Relaxed structures from a DFT study of vanadium (V, which isn't a vacancy) on Mg's site in MgO (Fm-3m)

They can include metastable forms, forms that only their symmetry keeps from distorting, and reference structures, such as a clean host or a free molecule. Many lattices were held, and may come from another functional. Learned potentials proposed many of the starting structures, and made any amorphous part.

A supercell with the defect (79 Mg, 80 O and 1 V atoms, net moment 3 μB), relaxed in HSE06:
160
Lattice="4.2038 8.4076 -8.4076 8.4076 8.4076 4.2038 8.4076 -8.4076 4.2038" pbc="T T T"
Mg 4.204 6.303 -6.303
O 6.304 6.307 -6.307
Mg 6.309 8.408 -6.302
O 8.41 8.408 -6.303
O 8.405 2.104 -4.204
Mg 10.506 2.105 -4.204
O 2.102 4.204 -4.204
Mg 4.203 4.203 -4.203
O 6.305 4.204 -4.204
Mg 8.407 4.205 -4.204
O 10.507 4.207 -4.204
O 4.203 6.303 -4.201
Mg 6.305 6.306 -4.203
O 8.407 6.306 -4.204
Mg 10.509 6.307 -4.204
O 6.307 8.408 -4.201
Mg 8.408 8.408 -4.203
O 10.509 8.408 -4.203
O 8.407 10.509 -4.204
Mg 10.509 10.509 -4.204
O 10.507 12.608 -4.204
Mg 6.306 0 -2.102
O 8.405 0 -2.1
Mg 10.506 0 -2.099
O 12.611 0 -2.066
O 2.101 2.101 -2.101
Mg 4.205 2.102 -2.101
O 6.306 2.102 -2.102
Mg 8.407 2.102 -2.103
O 10.511 2.101 -2.103
Mg 12.611 2.105 -2.099
O 14.712 2.101 -2.103
O 4.204 4.203 -2.101
Mg 6.306 4.204 -2.102
O 8.408 4.203 -2.103
Mg 10.51 4.205 -2.102
O 12.611 4.207 -2.1
Mg 14.713 4.205 -2.102
O 6.306 6.305 -2.102
Mg 8.408 6.304 -2.103
O 10.51 6.306 -2.102
Mg 12.611 6.307 -2.101
O 14.713 6.306 -2.102
Mg 6.306 8.408 -2.102
O 8.408 8.408 -2.103
Mg 10.51 8.408 -2.103
O 12.612 8.408 -2.102
Mg 14.713 8.408 -2.103
Mg 8.408 10.511 -2.103
O 10.51 10.509 -2.102
Mg 12.611 10.509 -2.101
O 14.713 10.509 -2.102
Mg 10.509 12.611 -2.102
O 12.611 12.608 -2.1
Mg 14.713 12.611 -2.102
Mg 6.306 -2.103 0
O 8.408 -2.102 -0.001
Mg 10.509 -2.102 0.001
V 0 0 0.001
O 2.137 0 0
Mg 4.212 0 0
O 6.306 0 0
Mg 8.407 0 0
O 10.507 0 0.003
Mg 12.611 0 0.009
Mg 2.105 2.105 0
O 4.207 2.104 0
Mg 6.307 2.103 0
O 8.408 2.102 -0.001
Mg 10.509 2.102 0.001
O 12.611 2.104 0.003
Mg 14.712 2.102 0.001
Mg 4.205 4.204 0.001
O 6.306 4.204 0
Mg 8.408 4.203 -0.001
O 10.509 4.204 0
Mg 12.611 4.205 0.001
O 14.713 4.203 0
Mg 16.814 4.203 -0.001
Mg 6.306 6.306 -0.001
O 8.408 6.303 -0.003
Mg 10.509 6.306 0
O 12.611 6.306 0.001
Mg 14.712 6.305 0
O 16.812 6.303 0
Mg 18.914 6.303 0
Mg 8.408 8.408 -0.009
O 10.512 8.408 -0.003
Mg 12.612 8.408 0
O 14.713 8.408 -0.001
Mg 16.807 8.408 -0.001
O 18.881 8.408 0
Mg 10.509 10.509 -0.001
O 12.611 10.509 0.001
Mg 14.712 10.511 0
O 4.204 -4.204 2.102
Mg 6.306 -4.203 2.102
O 8.408 -4.201 2.1
Mg 10.509 -4.203 2.102
Mg 4.205 -2.102 2.102
O 6.306 -2.101 2.102
Mg 8.408 -2.101 2.101
O 10.509 -2.102 2.102
Mg 12.611 -2.103 2.103
Mg 6.306 0 2.103
O 8.407 0 2.102
Mg 10.508 0 2.102
O 12.611 0 2.103
Mg 4.205 2.102 2.102
O 6.306 2.101 2.102
Mg 8.408 2.101 2.101
O 10.509 2.101 2.102
Mg 12.611 2.103 2.103
O 14.713 2.102 2.102
O 4.204 4.204 2.102
Mg 6.306 4.203 2.102
O 8.408 4.201 2.1
Mg 10.509 4.203 2.102
O 12.611 4.204 2.102
Mg 14.713 4.204 2.102
O 16.815 4.205 2.101
O 6.307 6.307 2.103
Mg 8.408 6.303 2.099
O 10.508 6.307 2.103
Mg 12.612 6.306 2.103
O 14.713 6.305 2.102
Mg 16.814 6.306 2.101
O 18.918 6.307 2.101
O 8.408 8.408 2.067
Mg 10.513 8.408 2.099
O 12.614 8.408 2.1
O 8.407 -6.27 4.204
Mg 8.408 -4.195 4.204
O 10.512 -4.201 4.204
O 8.407 -2.1 4.204
Mg 10.51 -2.101 4.204
O 12.612 -2.102 4.204
Mg 8.408 0 4.204
O 10.509 0 4.203
Mg 12.611 0 4.203
O 14.712 0 4.201
O 8.408 2.1 4.204
Mg 10.51 2.101 4.204
O 12.612 2.102 4.204
Mg 14.714 2.102 4.203
O 16.816 2.104 4.201
Mg 8.408 4.195 4.204
O 10.511 4.201 4.204
Mg 12.612 4.203 4.204
O 14.714 4.203 4.204
Mg 16.816 4.204 4.203
O 8.408 6.27 4.204
Mg 10.513 6.303 4.204
O 12.614 6.304 4.204
Mg 12.611 -2.102 6.306
O 12.609 0 6.303
Mg 14.711 0 6.302
Mg 12.611 2.102 6.306
O 14.714 2.101 6.307
Mg 16.815 2.105 6.303
